amorphous Y2Si2O7 by r2SCAN+rVV10 (remark: a learned potential made the glass) => harmonic phonon specific heat at 100 K 0.218 J g⁻¹ K⁻¹, harmonic phonon specific heat at 150 K 0.331 J g⁻¹ K⁻¹, harmonic phonon specific heat at 200 K 0.420 J g⁻¹ K⁻¹, harmonic phonon specific heat at 250 K 0.488 J g⁻¹ K⁻¹, harmonic phonon specific heat at 300 K 0.543 J g⁻¹ K⁻¹, harmonic phonon specific heat at 400 K 0.620 J g⁻¹ K⁻¹
amorphous Si–B–H (10 at.% Si, 78 at.% B and 12 at.% H, 2.146 g/cm3) by r2SCAN+rVV10 (remark: a learned potential made the glass; this method failed its lab check; its conductivities tend to be low) => harmonic Allen-Feldman heat conductivity at 300 K 0.973 W m-1 K-1, heat diffusivity at 300 K 0.415 mm²/s
amorphous O0.6364Zr0.1818Al0.1818, Pt replacing Al by HSE06 hybrid DFT (remark: this method missed its lab check; a learned potential made the glass; only 2 of 6 sites gave a value) => σ[ε_vert(-1→-2) − E_VBM] over sites 0.05 eV
amorphous Ge16Sb10As6S68 by r2SCAN+rVV10 (remark: a learned potential made the glass) => density 2.978 g/cm³, Young's modulus 14.005 GPa, CN_avg 2.503, average bond length d_avg 2.289 angstrom, ΔE_form -0.187 eV/atom
amorphous SiAlOxNy (Si:Al = 67:33, O:N = 62:38) by r2SCAN+rVV10 (remark: a learned potential made the glass) => harmonic phonon specific heat at 100 K 0.210 J g⁻¹ K⁻¹, harmonic phonon specific heat at 150 K 0.368 J g⁻¹ K⁻¹, harmonic phonon specific heat at 200 K 0.510 J g⁻¹ K⁻¹, harmonic phonon specific heat at 250 K 0.630 J g⁻¹ K⁻¹, harmonic phonon specific heat at 300 K 0.731 J g⁻¹ K⁻¹, harmonic phonon specific heat at 400 K 0.880 J g⁻¹ K⁻¹
amorphous Al70Nb24La6 oxide by r2SCAN+rVV10 (remark: a learned potential made the glass) => harmonic phonon specific heat at 500 K 0.751 J g⁻¹ K⁻¹, harmonic phonon specific heat at 600 K 0.787 J g⁻¹ K⁻¹
amorphous As40Se40Te20 by r2SCAN+rVV10 (remark: a learned potential made the glass; this method failed its lab check; its conductivities tend to be low) => harmonic Allen-Feldman heat conductivity at 300 K 0.140 W m-1 K-1, heat diffusivity at 300 K 0.106 mm²/s
amorphous SiBOxNy (Si:B = 52:48, O:N = 79:21) by r2SCAN+rVV10 (remark: a learned potential made the glass) => harmonic phonon specific heat at 100 K 0.273 J g⁻¹ K⁻¹, harmonic phonon specific heat at 150 K 0.427 J g⁻¹ K⁻¹, harmonic phonon specific heat at 200 K 0.564 J g⁻¹ K⁻¹, harmonic phonon specific heat at 250 K 0.684 J g⁻¹ K⁻¹, harmonic phonon specific heat at 300 K 0.789 J g⁻¹ K⁻¹, harmonic phonon specific heat at 400 K 0.954 J g⁻¹ K⁻¹
amorphous O0.6Ga0.4, Cu interstitial defect, averaged over sites, Fermi level at the valence band maximum, referenced to fcc Cu by r2SCAN meta-GGA (remark: the same calculation in HSE06 failed its lab check; a learned potential made the glass) => defect formation energy (q = +3) -1.41 eV, defect formation energy (q = +2) -1.87 eV, defect formation energy (q = +1) -0.68 eV, defect formation energy (q = -1) 5.72 eV
amorphous N17W62Zr21 by r2SCAN meta-GGA (remark: a learned potential made the glass; some cells are partly ordered) => harmonic phonon specific heat at 100 K 0.110 J g⁻¹ K⁻¹, harmonic phonon specific heat at 150 K 0.136 J g⁻¹ K⁻¹, harmonic phonon specific heat at 200 K 0.151 J g⁻¹ K⁻¹, harmonic phonon specific heat at 250 K 0.160 J g⁻¹ K⁻¹, harmonic phonon specific heat at 300 K 0.166 J g⁻¹ K⁻¹, harmonic phonon specific heat at 400 K 0.173 J g⁻¹ K⁻¹
amorphous O0.625Al0.25Si0.125, Hf replacing Al, averaged over sites by r2SCAN meta-GGA (remark: the same calculation in HSE06 failed its lab check; a learned potential made the glass) => charge-state transition level (+1/0) referenced to the VBM 3.82 eV, charge-state transition level (0/−1) referenced to the VBM 3.67 eV, charge-state transition level (+1/−1) referenced to the VBM 3.75 eV
amorphous Zn0.66Hf0.17Sn0.17O1.34 by r2SCAN+rVV10 (remark: a learned potential made the glass) => harmonic phonon specific heat at 100 K 0.183 J g⁻¹ K⁻¹, harmonic phonon specific heat at 150 K 0.264 J g⁻¹ K⁻¹, harmonic phonon specific heat at 200 K 0.325 J g⁻¹ K⁻¹, harmonic phonon specific heat at 250 K 0.369 J g⁻¹ K⁻¹, harmonic phonon specific heat at 300 K 0.400 J g⁻¹ K⁻¹, harmonic phonon specific heat at 400 K 0.439 J g⁻¹ K⁻¹